Al2NP (space group R3m), neutral N interstitial, under -1.5% of biaxial strain in the (0001) plane (on the ordered crystal's own axes), 28-atom cell, from the pure elements by GGA-PBE (remark: doubtful: it includes the strain energy of another functional's geometry) -> ΔE$_{f}$ 0.16 eV
GaInSSe (space group P3m1), neutral Se vacancy (V$_{Se}$) (next to 3 Ga), 32-atom supercell, elemental reference states by PBE+D3(BJ) -> ΔE$_{f}$ 2.94 eV
Ba3CaRu2O9 (space group P63/mmc), neutral Ba vacancy (site 1 of 2), 30-atom cell, from the pure elements by r²SCAN -> ΔE$_{f}$ 8.20 eV
InAgSeTe (space group I2$_{1}$2$_{1}$2$_{1}$), neutral In self-interstitial (In$_{i}$), 32-atom supercell, elemental reference states by GGA-PBE (remark: doubtful) -> ΔE$_{f}$ 1.18 eV
Al$_{3}$Ga$_{2}$AsSb$_{4}$ (space group Cm), neutral Ga vacancy (V$_{Ga}$) (next to 4 Sb), 30-atom supercell, elemental reference states by GGA-PBEsol (remark: doubtful) -> ΔE$_{f}$ 2.02 eV
Sn$_{2}$GeSiO$_{8}$ (space group P2), neutral Sn vacancy (V$_{Sn}$) (site 1 of 2), 48-atom supercell, elemental reference states by r²SCAN+D3(BJ)-ATM -> ΔE$_{f}$ 12.09 eV
BiSc$_{3}$O$_{6}$ (space group R3), neutral Sc vacancy (V$_{Sc}$) (site 2 of 3), 40-atom supercell, elemental reference states by PW91 (remark: doubtful: it includes the strain energy of another functional's geometry) -> ΔE$_{f}$ 11.51 eV
alpha-Si$_{3}$N$_{4}$, neutral N vacancy (V$_{N}$) (site 3 of 4), in the nitrogen-rich limit, using a cell of 28 atoms by MACE-MPA-0 (machine-learned potential) -> ΔE$_{f}$ 4.78 eV
AlCdTi$_{4}$C$_{2}$ (space group P$\bar{6}$m2), neutral Cd vacancy (V$_{Cd}$), 32-atom supercell, elemental reference states by GGA-PBEsol -> ΔE$_{f}$ 1.84 eV
Al$_{4}$CuRu (space group P4/mmm), neutral Al vacancy (V$_{Al}$), 24-atom supercell, elemental reference states by PET-MAD-S 1.6 (machine-learned potential) -> ΔE$_{f}$ 1.68 eV
Mo$_{2}$S$_{3}$Se (space group P3m1), neutral S self-interstitial (S$_{i}$), 24-atom supercell, elemental reference states by GGA-PBEsol (remark: doubtful: it includes the strain energy of another functional's geometry) -> ΔE$_{f}$ 2.60 eV
W2Mo2S5Se3 (space group Pm), neutral Mo-on-W antisite (next to 4 S and 2 Se), 24-atom cell, from the pure elements by rev-vdW-DF2 (remark: doubtful: it includes the strain energy of another functional's geometry) -> ΔE$_{f}$ -0.27 eV
spinel In$_{2}$MgO$_{4}$ (space group Fd$\bar{3}$m), neutral In vacancy (V$_{In}$), 28-atom supercell, elemental reference states by GGA-PBE -> ΔE$_{f}$ 7.89 eV
MoN (space group P63/mmc), neutral Mo vacancy (site 1 of 2), 32-atom cell, N-rich by PET-OMAD-S (machine-learned potential) -> ΔE$_{f}$ -0.51 eV
BaPbS2O8 (space group Pmc21), neutral S vacancy (site 2 of 2), 24-atom cell, from the pure elements by GGA-PBE -> ΔE$_{f}$ 8.55 eV
MoW$_{3}$S$_{8}$ (space group P$\bar{6}$m2), neutral Mo on the W site (Mo$_{W}$) (site 2 of 2), 36-atom supercell, elemental reference states by DFT-LDA (remark: doubtful: it includes the strain energy of another functional's geometry) -> ΔE$_{f}$ -0.22 eV
Ta$_{6}$CN$_{2}$ (space group P312), neutral O in an interstitial position (O$_{i}$), 27-atom supercell, elemental reference states by vdW-DF (remark: doubtful: it includes the strain energy of another functional's geometry) -> ΔE$_{f}$ -1.56 eV
CdZn2S3 (space group R3), neutral Cd vacancy (site 2 of 2), 24-atom cell, from the pure elements by SevenNet-l3i5+D3(BJ) (machine-learned potential) -> ΔE$_{f}$ 3.61 eV
In2AlP2Sb (space group Imm2), neutral Al vacancy, 30-atom cell, from the pure elements by GGA-PBEsol -> ΔE$_{f}$ 2.60 eV
Rb$_{2}$Cs$_{3}$Br$_{2}$I$_{3}$ (space group I4/mmm), neutral Br on the I site (Br$_{I}$) (next to 2 Cs and 4 Rb), 30-atom supercell, elemental reference states by GGA-PBE -> ΔE$_{f}$ -0.37 eV
Au$_{2}$MgSiO$_{4}$ (space group P$\bar{3}$m1), neutral Au vacancy (V$_{Au}$), 32-atom supercell, elemental reference states by PET-OMat-S (machine-learned potential) -> ΔE$_{f}$ 0.73 eV
Pt$_{4}$GeSi (space group C2/m), neutral Pt on the Ge site (Pt$_{Ge}$), 24-atom supercell, elemental reference states by SevenNet-0 (machine-learned potential) (remark: doubtful) -> ΔE$_{f}$ 1.99 eV
Al$_{4}$CuIr (space group I422), neutral Cu vacancy (V$_{Cu}$), 24-atom supercell, elemental reference states by r²SCAN -> ΔE$_{f}$ 1.09 eV
2H-SiC (space group P6$_{3}$mc), neutral Si vacancy (V$_{Si}$), in the carbon-rich limit, using a cell of 36 atoms by GGA-PBE (remark: doubtful: it includes the strain energy of another functional's geometry) -> ΔE$_{f}$ 7.04 eV
Mo$_{3}$WS$_{8}$ (space group Pmm2), neutral W on the Mo site (W$_{Mo}$) (site 3 of 3), 24-atom supercell, elemental reference states by PBE+D3(BJ) -> ΔE$_{f}$ 0.16 eV
TiZr$_{3}$HfN$_{5}$ (space group R3m), neutral N vacancy (V$_{N}$) (site 2 of 5), 40-atom supercell, elemental reference states by GGA-PBEsol (remark: doubtful: it includes the strain energy of another functional's geometry) -> ΔE$_{f}$ 3.43 eV
In3Ga3As5Sb (space group P3m1), neutral Sb-on-Ga antisite (site 1 of 3), 48-atom cell, from the pure elements by GGA-PBEsol (remark: doubtful) -> ΔE$_{f}$ 1.57 eV
Y$_{10}$Ge$_{3}$Si$_{3}$ (space group P$\bar{6}$2m), neutral Y self-interstitial (Y$_{i}$), 32-atom supercell, elemental reference states by PET-MAD-S 1.6 (machine-learned potential) -> ΔE$_{f}$ 3.30 eV
Tc2Al (space group I4/mmm), neutral H interstitial, 27-atom cell, Al-rich by PET-OMAD-S (machine-learned potential) (remark: doubtful) -> ΔE$_{f}$ 0.38 eV
Bi2Sb2SeSTe4, neutral vacancy on the tellurium sublattice (site 2 of 4) in a sheet, 20 atoms per supercell, pure elements as reference by RPBE+D3 (remark: doubtful: it includes the strain energy of another functional's geometry) -> ΔE$_{f}$ 1.92 eV
NbTaC (space group C2/m), neutral C vacancy (V$_{C}$), +1.5% biaxial (11$\bar{2}$0) strain, 24-atom supercell, elemental reference states by r²SCAN+D3(BJ)+SOC (remark: doubtful: it includes the strain energy of another functional's geometry) -> ΔE$_{f}$ 3.53 eV
SiGe (space group P3m1), neutral Ge self-interstitial (Ge$_{i}$), in-plane biaxial strain of +1.5%, (0001) orientation (pseudocubic {111}), 24-atom simulation cell, Ge-rich growth conditions by GGA-PBEsol (remark: doubtful) -> ΔE$_{f}$ 2.92 eV